Computed values

Within RPBE, diffusive transport of zirconium along the Ir(111)/TiN(111) coincidence interface (TiN terminated by Ti) (commensurate 16:13 interface supercell, rotated 13.9°, TiN strained 0.8%/0.8%) (remark: the same calculation in r2SCAN missed its lab check; an idealized interface; metastable, as the host can rebuild around the defect) is found to have a ΔE_seg (reference: most stable solute site in bulk Ir, negative = segregation favored) of 0.00 eV.
Within DFT (PBEsol), H at the Σ3 (112)[1-10] symmetric tilt grain boundary in fcc Ir (1.38 solute atoms per nm²) (remark: the same calculation in r2SCAN missed its lab check) is found to have a solute segregation energy from its most stable site in bulk Ir to the most favourable segregation site (negative for exothermic segregation) of -0.63 eV.
Within r2SCAN meta-GGA, S diffusion along the coincidence interface of Ir(111) with bcc Ta(110) (6:5 lattice match, 19.5° rotation, strains of 0.8% and -1.3% in Ta) (remark: this method missed its lab check; an idealized interface; metastable, as the host can rebuild around the defect; the defect probably lies lower away from the interface) is found to have a ΔE_seg (reference: most stable solute site in bulk Ir, negative = segregation favored) of -1.59 eV.